Calculated properties

* Ru(0001)-p(2×2)-O (θ = 1/4, hcp sites), C atom (bonded to 3 H and O) of intact adsorbed Hf(MeCp)2Me(OMe), coverage 0.57 per nm²: r2SCAN+rVV10 (remark: at best metastable, as a reacted form is lower) shortest bond length C-H 1.09 Å, longest bond length C-H 1.10 Å, bond length C-O 1.41 Å, height above the adsorbate-free surface's top heavy atom 1.9 Å
* uncovered (0001) face of cobalt, C atom (in C3H9Si; bonded to 3 H and Si; one of 3 alike) of the adsorbed product of the step SiHMe3 → SiMe3* + H*, coverage 1.19 per nm²: r2SCAN+rVV10 (remark: the product may have lower forms) shortest bond length C-H 1.09 Å, longest bond length C-H 1.10 Å, bond length C-Si 1.90 Å, height above the adsorbate-free surface's top heavy atom 3.0 Å
* uncovered (110) face of molybdenum, C atom (bonded to 3 H and N; one of 6 alike) of intact adsorbed Al(NMe2)3, coverage 0.89 per nm²: r2SCAN+rVV10 shortest bond length C-H 1.09 Å, longest bond length C-H 1.10 Å, bond length C-N 1.47 Å, height above the adsorbate-free surface's top heavy atom 3.1 Å
* hydroxylated α-Al2O3(0001), with 15.3 bridging OH per nm², C atom (bonded to 3 H and C; one of 2 alike) of intact adsorbed Mg(EtCp)2, coverage 0.73 per nm²: r2SCAN+rVV10 (remark: partly dissociated, with a bond stretched by over 18%) shortest bond length C-H 1.09 Å, longest bond length C-H 1.10 Å, bond length C-C 1.53 Å, height above the adsorbate-free surface's top heavy atom 3.4 Å
* adsorbate-free β-Si<sub>3</sub>N<sub>4</sub>(0001), C atom (bonded to 3 H and N; C-N 1.50 Å) of intact adsorbed Ta(NMe2)5, coverage 0.67 per nm²: r2SCAN+rVV10 (remark: the surface is metastable, as it has a lower form; at best metastable, as a reacted form is lower) shortest bond length C-H 1.07 Å, longest bond length C-H 1.09 Å, height above the adsorbate-free surface's top heavy atom 1.7 Å
* low-cristobalite SiO<sub>2</sub> (101) facet terminated by single silanols at 4.9/nm², C atom (in C4H12N2P; bonded to 3 H and N; one of 4 alike) of the adsorbed product of the step O-H* + P(NMe2)3 → O-P(NMe2)2* + HNMe2, coverage 0.61 per nm²: r2SCAN+rVV10 (remark: the product may have lower forms) shortest bond length C-H 1.09 Å, longest bond length C-H 1.10 Å, bond length C-N 1.46 Å, height above the adsorbate-free surface's top heavy atom 2.0 Å
* bare NiSi(010), in the setting Pnma, whose b is the shortest axis, C atom (bonded to 2 H, N and C; one of 4 alike) of intact adsorbed Hf(NEtMe)4, coverage 0.44 per nm²: r2SCAN+rVV10 (remark: the thin slab distorts; the surface is metastable, as it has a lower form) shortest bond length C-H 1.08 Å, longest bond length C-H 1.10 Å, bond length C-N 1.46 Å, bond length C-C 1.53 Å, height above the adsorbate-free surface's top heavy atom 5.3 Å
* bare, unpassivated (100) TiN, C atom (in C3H9Si; bonded to 3 H and Si; one of 3 alike) of the adsorbed product of the step SiMe3(NHSiMe3) → SiMe3* + NHSiMe3*, coverage 0.86 per nm²: r2SCAN+rVV10 (remark: the program warned about the relaxation's electronic state; the product may have lower forms) shortest bond length C-H 1.09 Å, longest bond length C-H 1.10 Å, bond length C-Si 1.88 Å, height above the adsorbate-free surface's top heavy atom 2.9 Å
* bare, unpassivated (10-10) AlN, C atom (in C2H5; bonded to 3 H and C) of the adsorbed product of the step ZnEt2 → ZnEt* + Et*, coverage 1.08 per nm²: r2SCAN+rVV10 (remark: the product may have lower forms) shortest bond length C-H 1.10 Å, longest bond length C-H 1.11 Å, bond length C-C 1.54 Å, height above the adsorbate-free surface's top heavy atom 2.4 Å
* bare rutile TiO2(110), C atom (in CH3O; bonded to 3 H and O) of the adsorbed product of the step MeOH → OMe* + H* (MeOH dissociates at a bond to H), coverage 0.87 per nm²: r2SCAN+rVV10 (remark: the product may have lower forms) shortest bond length C-H 1.09 Å, longest bond length C-H 1.10 Å, bond length C-O 1.41 Å, height above the adsorbate-free surface's top heavy atom 1.7 Å